Calculated properties

Calculations on nitrogen substituting for fluorine (NF) in rutile MgF₂ [#136] (with the pure elements as reservoirs) with r2SCAN with HSE06 band edges (remark: not checked against measurements) yield a formation energy for EF in the middle of the band gap of 8.61 eV and a most stable charge state with the Fermi level at midgap of 0.00 e. Calculations on rhodium substituting for indium (RhIn) in InP (with the pure elements as reservoirs) with HSE06 (remark: a hybrid suits this metal reservoir poorly; not checked against measurements) yield a formation energy for EF in the middle of the band gap of 1.59 eV, a most stable charge state with the Fermi level at midgap of 0.00 e, a formation energy at the VBM for charge state +2 of 0.95 eV, a formation energy at the VBM for charge state +1 of 1.03 eV, a formation energy at the VBM for charge state 0 of 1.59 eV and a formation energy at the VBM for charge state -1 of 2.49 eV. Calculations on tin substituting for yttrium (SnY) in β-YF₃ (with the pure elements as reservoirs) with r2SCAN with HSE06 band edges (remark: not checked against measurements) yield a formation energy for EF in the middle of the band gap of 8.51 eV and a most stable charge state with the Fermi level at midgap of -1 e. Calculations on copper substituting for tin (CuSn) in alpha-SnO [#129] (with the pure elements as reservoirs) with r2SCAN+rVV10 with HSE06 band edges (remark: an unsure finite-size correction; not checked against measurements) yield a formation energy for EF in the middle of the band gap of 1.55 eV and a most stable charge state with the Fermi level at midgap of 0.00 e. Calculations on a zinc interstitial (Znᵢ) in InN (with the pure elements as reservoirs) with HSE06 (remark: an unsure finite-size correction; a lower state may be missing; not checked against measurements) yield a formation energy for EF in the middle of the band gap of 0.48 eV, a most stable charge state with the Fermi level at midgap of 2 e and a formation energy at the VBM for charge state +2 of -0.20 eV. Calculations on Ni on Ga's site in α-Ga2O3 [R-3c] (with the pure elements as reservoirs) with r2SCAN with HSE06 band edges (remark: not checked against measurements) yield a formation energy for EF in the middle of the band gap of 2.96 eV and a most stable charge state with the Fermi level at midgap of -1 e. With r2SCAN with HSE06 band edges, we obtain for H on P's site in zinc-blende GaP [F-43m] (with the pure elements as reservoirs) (remark: not checked against measurements) a formation energy for EF in the middle of the band gap of 3.46 eV and a most stable charge state with the Fermi level at midgap of 0.00 e. Calculations on a titanium interstitial (Tiᵢ) in CaF₂ [#225] (with the pure elements as reservoirs) with rev-vdW-DF2 with HSE06 band edges (remark: a lower state may be missing; an unsure finite-size correction; not checked against measurements) yield a formation energy for EF in the middle of the band gap of 0.57 eV and a most stable charge state with the Fermi level at midgap of 2 e. Calculations on lithium substituting for hafnium (LiHf) in HfO₂ [#29] (with the pure elements as reservoirs) with HSE06 (remark: a hybrid suits this metal reservoir poorly; not checked against measurements) yield a formation energy for EF in the middle of the band gap of 6.46 eV, a most stable charge state with the Fermi level at midgap of -3 e, a formation energy at the VBM for charge state +1 of 9.85 eV, a formation energy at the VBM for charge state 0 of 10.91 eV, a formation energy at the VBM for charge state -1 of 12.02 eV and a formation energy at the VBM for charge state -3 of 15.57 eV. With HSE06, we obtain for a silicon interstitial (Siᵢ) in InAl₇N₈ [#8] (an ordered alloy, with the pure elements as reservoirs) (remark: a lower state may be missing; the guest may have taken a host atom's site; not converged with the cell's size; not checked against measurements) a formation energy for EF in the middle of the band gap of 5.00 eV, a most stable charge state with the Fermi level at midgap of 4 e and a formation energy at the VBM for charge state +4 of -4.10 eV. With HSE06, we obtain for nickel substituting for zirconium (NiZr) in polar orthorhombic ZrO₂ (with the pure elements as reservoirs) (remark: a hybrid suits this metal reservoir poorly; not checked against measurements) a formation energy for EF in the middle of the band gap of 7.51 eV, a most stable charge state with the Fermi level at midgap of -2 e, a formation energy at the VBM for charge state +2 of 8.28 eV, a formation energy at the VBM for charge state -1 of 11.74 eV, a formation energy at the VBM for charge state -2 of 13.04 eV and a formation energy at the VBM for charge state -3 of 18.14 eV. With r2SCAN with HSE06 band edges, we obtain for lead substituting for tin (PbSn) in rutile SnO₂ (with the pure elements as reservoirs) (remark: not checked against measurements) a formation energy for EF in the middle of the band gap of 2.91 eV and a most stable charge state with the Fermi level at midgap of 0.00 e. Calculations on chlorine substituting for oxygen (ClO) in tetragonal perovskite BaTiO₃ (on the 1b site with 2 Ti neighbours at a mean 2.05 Å, with the pure elements as reservoirs) with rev-vdW-DF2 with HSE06 band edges (remark: the perfect host is probably unstable at 0 K; not checked against measurements) yield a formation energy for EF in the middle of the band gap of 1.92 eV and a most stable charge state with the Fermi level at midgap of 1 e. Calculations on a hydrogen interstitial (Hᵢ) in InSb (with the pure elements as reservoirs) with r2SCAN+rVV10 with HSE06 band edges (remark: an unsure finite-size correction; not checked against measurements) yield a formation energy for EF in the middle of the band gap of 0.87 eV and a most stable charge state with the Fermi level at midgap of 1 e. With r2SCAN with HSE06 band edges, we obtain for carbon substituting for silicon (CSi) in β-Si₃N₄ [#176] (with the pure elements as reservoirs) (remark: not checked against measurements) a formation energy for EF in the middle of the band gap of 5.97 eV and a most stable charge state with the Fermi level at midgap of 0.00 e. With r2SCAN with HSE06 band edges, we obtain for magnesium substituting for cadmium (MgCd) in zinc blende CdS [#216] (with the pure elements as reservoirs) (remark: not checked against measurements) a formation energy for EF in the middle of the band gap of -1.66 eV and a most stable charge state with the Fermi level at midgap of 0.00 e. With HSE06, we obtain for an aluminum interstitial (Alᵢ) in trigonal Te (with the pure elements as reservoirs) (remark: an unsure finite-size correction; a lower state may be missing; not checked against measurements) a formation energy for EF in the middle of the band gap of 0.77 eV, a most stable charge state with the Fermi level at midgap of 1 e, a formation energy at the VBM for charge state +3 of 0.09 eV, a formation energy at the VBM for charge state +1 of 0.41 eV and a formation energy at the VBM for charge state 0 of 0.86 eV. With HSE06, we obtain for carbon substituting for scandium (CSc) in ScAl₇N₈ [#8] (an ordered alloy, with the pure elements as reservoirs) (remark: a hybrid suits this metal reservoir poorly; not checked against measurements) a formation energy for EF in the middle of the band gap of 6.16 eV, a most stable charge state with the Fermi level at midgap of 1 e, a formation energy at the VBM for charge state +1 of 3.47 eV and a formation energy at the VBM for charge state -1 of 11.92 eV. With HSE06, we obtain for Ni on Al's site in zinc-blende AlP [F-43m] (with the pure elements as reservoirs) (remark: a hybrid suits this metal reservoir poorly; not checked against measurements) a formation energy for EF in the middle of the band gap of 1.96 eV, a most stable charge state with the Fermi level at midgap of -1 e, a formation energy at the VBM for charge state 0 of 2.33 eV and a formation energy at the VBM for charge state -1 of 3.10 eV. Calculations on hydrogen substituting for oxygen (HO) in Pb₂ZrTiO₆ [#160] (on the 9b site with 1 Ti + 1 Zr neighbours at a mean 2.05 Å, with the pure elements as reservoirs) with HSE06 (remark: not checked against measurements) yield a formation energy for EF in the middle of the band gap of 3.33 eV, a most stable charge state with the Fermi level at midgap of 1 e, a formation energy at the VBM for charge state +1 of 1.36 eV, a formation energy at the VBM for charge state 0 of 4.42 eV and a formation energy at the VBM for charge state -1 of 8.22 eV. Calculations on interstitial Al in diamond cubic Si [Fd-3m] (with the pure elements as reservoirs) with r2SCAN with HSE06 band edges (remark: a lower state may be missing; not checked against measurements) yield a formation energy for EF in the middle of the band gap of 2.79 eV and a most stable charge state with the Fermi level at midgap of 1 e. With rev-vdW-DF2 with HSE06 band edges, we obtain for a sodium interstitial (Naᵢ) in In₃AlAs₄ [#215] (an ordered alloy, with the pure elements as reservoirs) (remark: a lower state may be missing; not checked against measurements) a formation energy for EF in the middle of the band gap of -0.12 eV and a most stable charge state with the Fermi level at midgap of 1 e. Calculations on Zn on Al's site in wurtzite AlN [P63mc] (with the pure elements as reservoirs) with HSE06 (remark: a lower state may be missing; not checked against measurements) yield a formation energy for EF in the middle of the band gap of 3.20 eV, a most stable charge state with the Fermi level at midgap of -1 e, a formation energy at the VBM for charge state +1 of 4.93 eV, a formation energy at the VBM for charge state 0 of 5.09 eV and a formation energy at the VBM for charge state -1 of 6.00 eV. With rev-vdW-DF2 with HSE06 band edges, we obtain for Hf on Y's site in YAl3N4 [Cm] (an ordered alloy, with the pure elements as reservoirs) (remark: not checked against measurements) a formation energy for EF in the middle of the band gap of -1.40 eV and a most stable charge state with the Fermi level at midgap of 1 e.